{"compound": "tetragonal potassium pentafluoroaluminate", "space_group": "P4/mmm, tetragonal", "method": "GGA-PBEsol", "formation enthalpy [eV atom⁻¹]": -3.27}
{"compound": "trigonal Nb2Ru9Ta", "space_group": "P-3m1, trigonal", "method": "SevenNet-0 (machine-learned potential)", "formation enthalpy [eV atom⁻¹]": -0.15}
{"compound": "HfS5SeSn2", "system": "freestanding sheet", "method": "GGA-PBE", "remark": "doubtful: it includes the strain energy of another functional's geometry", "formation enthalpy [eV atom⁻¹]": -0.74}
{"compound": "AgCdVO4", "space_group": "Pnma", "method": "r²SCAN", "remark": "doubtful: it includes the strain energy of another functional's geometry", "formation enthalpy [eV atom⁻¹]": -1.76}